cubic RbTaI6 (F-43m) was studied in r2SCAN+rVV10, where its mean electron effective mass equals 0.94 m_e. Within r2SCAN+U, monoclinic LiCo2O4 (P2/m) is found to have a mean electron effective mass of 4.20 m_e. Within r2SCAN+U, MnSnSbO6 (C2/c) is found to have a mean electron effective mass of 1.20 m_e. Within r2SCAN, orthorhombic Mg2BN2Cl (Pbca) is found to have a mean electron effective mass of 0.42 m_e. triclinic Nb2Br8Cl (P-1) was studied in r2SCAN+rVV10, where its mean electron effective mass equals 1.80 m_e. Within r2SCAN+U, orthorhombic AgCoPaO4 (Imma) is found to have a mean electron effective mass of 1.30 m_e. Within r2SCAN+rVV10, C23H27BrO4 (P1) is found to have a mean electron effective mass of 8.50 m_e. orthorhombic CaCTeO5 (Pbca) was studied in r2SCAN, where its mean electron effective mass equals 1.90 m_e. Within r2SCAN, CuMg4O5 (C2/m) is found to have a mean electron effective mass of 3.80 m_e. monoclinic Cs2NaVS4 (P2_1/m) was studied in r2SCAN+rVV10, where its mean electron effective mass equals 3.50 m_e. Within r2SCAN, tetragonal MgZrMoO6 (P4_2nm) is found to have a mean electron effective mass of 2.50 m_e. Within r2SCAN, SrIn2O4 (Pnma) is found to have a mean electron effective mass of 0.28 m_e. monoclinic Tl3Dy2ErTe6 (C2/m) was studied in r2SCAN+rVV10, where its mean electron effective mass equals 0.55 m_e. Within r2SCAN+rVV10, orthorhombic RbHg2InS4 (I222) is found to have a mean electron effective mass of 0.31 m_e. trigonal Sr2O(OH)2 (P-3m1) was studied in r2SCAN+rVV10, where its mean electron effective mass equals 0.49 m_e. Within r2SCAN+rVV10, monoclinic Zn3AsIBr2 (Pm) is found to have a mean electron effective mass of 0.25 m_e.